Simulation summary

Task: estimate the HSE06@PBE result for CdHgS$_{3}$Zn in No. 156.
Answer: computed band gap 1.51 eV

Q: What does PBE0@PBE give for CaSiO3 in R-3c?
A: The computed band gap is 6.11 eV.

Q: What does rev-vdW-DF2 give for the (110) face of HfSi$_{4}$Ti in No. 22 (4.3 Å film)?
A: The computed band gap is 0.00 eV.

Task: estimate the DFT-PBE result for N$_{4}$Nb$_{3}$V in No. 187.
Answer: computed band gap 0.00 eV